Task: estimate the PBEsol result for Ge2Bi2Te5 (space group Cm) (remark: doubtful: the gap is so narrow that the bands may be inverted).
Answer: electron effective mass m* 0.17 m0

Task: estimate the PET-OMAD-S (machine-learned potential) result for ordered Hf0.5Zr0.5 (space group R-3m).
Answer: Hill shear modulus 19.68 GPa, E_Hill 55.23 GPa, elastic constant C11 136.0 GPa, elastic constant C12 79.72 GPa, elastic constant C13 69.55 GPa and elastic constant C33 148.2 GPa

Q: What does r2SCANh give for fluorine replacing oxygen in lithium niobite (space group P63/mmc) (site fraction 1/16)?
A: The calculated E_gap (HOMO-LUMO) is 0.000 eV.

Q: What does PBE give for Ta2AsP (space group P-6m2)?
A: The bulk modulus K is 187 GPa.

Q: What does HSE06+D3(BJ) give for the (0001) hexagonal gadolinia surface (17.5 Å thick)?
A: The largest local magnetic moment (spin contribution) is 6.849 μ_B.

Task: estimate the PET-OMat-S (machine-learned potential) result for HfSTe (space group P3m1) (remark: doubtful: it includes the strain energy of another functional's geometry).
Answer: formation energy per atom -1.18 eV atom⁻¹

Task: estimate the r2SCAN result for GaIn2P2As (space group Cm).
Answer: formation energy per atom -0.39 eV atom⁻¹

Q: What does PBEsol give for the (1 0 1) RbInTe2 surface (space group I4/mcm) (11.3 Å thick)?
A: The ionization energy is 4.65 eV.

Task: estimate the PBE result for the (1 0 0) ordered ZnSe0.2Te0.8 surface (space group I-4) (9.5 Å thick).
Answer: ionization energy 5.17 eV

Q: What does r2SCAN give for HfZrN2O (space group Cm)?
A: The calculated Eg is 2.21 eV.

Task: estimate the PBE result for HfW2TiO8 (space group Pmmm).
Answer: unit cell dimension a 2.964 Å, lattice parameter b 6.776 Å, lattice parameter c 6.987 Å, ρ_calc 8.543 g/cc, average nearest-neighbor distance 2.014 Å and average distance between W and its 6 nearest neighbours 2.026 Å

Q: What does PBEsol give for In2BAlSb4 (space group Pm)?
A: The V/N is 29.0 A^3/atom.